Simulation summary

Compound, Symmetry, Method, Mean Bader atomic volume of scandium [Å^3], Mean Bader atomic volume of zinc [Å^3], Mean Bader atomic volume of aluminum [Å^3]
Sc2ZnAl3, No. 25, r²SCAN, 12.2, 23.7, 19.9